H_i defect in amorphous Sn-Zn oxide, cation ratio Sn:Zn = 1:1, N = 155 atoms, sample 1 / HISS (remark: a learned potential made the glass; not checked against measurements) / E_CBM − ε(+1/-1) for the lowest-energy site at each q (hydride only at q = -1): -0.79 eV / E_CBM − ε(+1/-1), each charge state in its own ground-state site: -0.28 eV
O-site vacancy in amorphous quaternary In–Ga–Zn–O, In:Ga:Zn = 2:1:3, averaged over sites / DD-PBE0 (remark: a learned potential made the glass; not checked against measurements; leaves out sites that trap nothing, so probably too deep for the whole film; some of its traps are shallow in r2SCAN, and may ionise in a larger cell) / E_c − ε(2+/0): 0.02 eV